First-principles data

vdW-DF3-opt2 gives PdS₆Cl₂ (No. 166) (without spin polarization) a density of 2.43 g/cm³.